DFT results

formula  symmetry  case  functional  remark  result  experiment
Hf₂Sn₂S₅Te₃  Cm, #8  neutral interstitial tin, calculated in a cell of 36 atoms  PBEsol  -  density of states within about 0.4 eV of the Fermi level 0.243 states/eV per atom  -
LaIrSbO₆  P312, #149  -  HSEsol  -  net magnetic moment 0.11 μB/atom  -
Rh₂MoO₆(001) surface  P4₂/mnm, #136  9.0-Å-thick slab  HSE06  doubtful: it includes the strain energy of another functional's geometry  surface energy 1.52 J/m2  -
Au7In6Sn2  R3  Ge substituting for Sn (10-fold site), 1 in 4  r2SCAN  -  substitution energy 0.20 eV  -
GeSiO4  P2221  neutral O vacancy (next to 2 Si), 24-atom cell  r2SCAN  -  calculated widest gap near the Fermi level 4.649 eV; calculated gap between filled and empty levels 4.649 eV  -
Ba₅Co₅O₁₄  P3̄m1, #164  fluorine on the oxygen site (site 1 of 3), sublattice concentration 1/14  r2SCAN+rVV10  -  net spin moment of the cell 10 μB; largest spin moment on one atom 2.905 μB  -
hexagonal InGaO₃  P6₃/mmc, #194  phosphorus on the gallium site, sublattice concentration 1/6  vdW-DF3-opt2  -  calculated widest gap near the Fermi level 1.008 eV; calculated gap between filled and empty levels 0.000 eV  undoped InGaO3 (β-Ga2O3 type, C2/m): band gap 3.3 eV (approximate)
HgSb2  P-3m1  neutral Hg vacancy, 27-atom cell, Sb-rich  r2SCAN  -  formation energy 0.25 eV  -